{"compound": "θ-Al2O3", "space_group": "C2/m", "method": "r2SCAN meta-GGA", "lowest Γ-point phonon frequency excluding acoustic modes (imaginary reported as negative) [cm⁻¹]": 200.4}